Simulation summary

* surface decomposition Ta(CH2)* → Ta* + CH2* on ε-phase TaN(10-11) terminated by N: rev-vdW-DF2 Ta-C separation at the saddle point for the dissociating bond 3.28 Å, TS imaginary mode frequency with a frozen slab (absolute value) 57 cm⁻¹, net adsorbate charge at the transition state from Bader analysis 0.12 e, zero-point energy contribution to the forward activation barrier 0.01 eV